Computed values

* monoclinic Al6Pd5 in C2/m, monoclinic, neutral Pd vacancy (site 1 of 3), supercell of 33 atoms, under aluminum-rich conditions: HSE06 (remark: doubtful: it includes the strain energy of another functional's geometry) defect formation energy 0.4 eV
* Mg2LaAs2 in P-3m1: MS2 average DOS within approximately ±0.4 eV of the Fermi level 0.346 states/eV per atom
* tetragonal Pt3Fe in P4/mmm, tetragonal, substitutional Si on the Pt site (site 2 of 2), sublattice concentration 1/24: r2SCAN a 3.916 Å, c-axis lattice parameter 3.800 Å, ⟨d⟩ from the doped site to its 12 NNs 2.709 Å, change in average atomic volume -0.535 %
* Au3CuIn2Sn6 in P-3m1, (10-10) surface, 11.4 Å film: r2SCAN average DOS within approximately ±0.2 eV of the Fermi level 0.385 states/eV per atom
* hexagonal Ru2Cr in P6_3/mmc, hexagonal, (10-10) surface, t_film = 3.6 Å: PBEsol average DOS within approximately ±0.2 eV of the Fermi level 1.222 states/eV per atom
* orthorhombic Bi2MgBa2 in Cmc2_1, orthorhombic, (100) surface, t_film = 7.5 Å: r2SCAN ionization potential 3.4 eV
* triclinic SrAs2Se3S in P1, triclinic: r2SCAN hole conductivity effective mass (directional harmonic mean) 1.406 mₑ, G_Hill 8.74 GPa, VRH-averaged elastic modulus E 22.98 GPa, excess enthalpy over a mechanical mixture of P1 SrAs2S4 and P1 SrAs2Se4 -10.75 meV per atom, Poisson's ratio νH in the Hill approximation 0.315, polycrystalline longitudinal sound velocity 2.793 km s⁻¹
* tetragonal FeTi4 in I4/m, tetragonal, (100) surface, t_film = 14.1 Å: r²SCAN+rVV10 average DOS within approximately ±0.2 eV of the Fermi level 1.090 states/eV per atom
* monoclinic AuScBaS3 in P2_1/m, monoclinic, (010) surface, t_film = 5.9 Å: r2SCAN E_surf 0.7 J/m²
* orthorhombic K2SiP2 in Ibam, orthorhombic: HSE06 theoretical band-gap energy 2.0 eV
* orthorhombic Ti3Zr5N4 in Pmm2, orthorhombic, neutral H interstitial, 36-site supercell: PBEsol average DOS within approximately ±0.4 eV of the Fermi level 0.518 states/eV per atom
* monoclinic tellurium disulfide in C2, monoclinic: GW (G₀W₀@HSE06) theoretical band-gap energy 2.1 eV
* orthorhombic AuMgSr in Pnma, orthorhombic, (010) surface, t_film = 6.7 Å: BEEF-vdW (remark: doubtful: it includes the strain energy of another functional's geometry) E_surf 0.7 J/m²
* trigonal LuLiSTe in P3m1, trigonal, (11-20) surface, t_film = 10.2 Å: r²SCAN+D3(BJ)+SOC ionization potential 5.2 eV
* BaSr4Ca8 in C2/m, (100) surface, 6.3 Å film: r2SCAN E_surf 0.5 J/m²
* orthorhombic BiSb3Te6 in Imm2, orthorhombic: PBEsol mean atomic volume 31 Å3/atom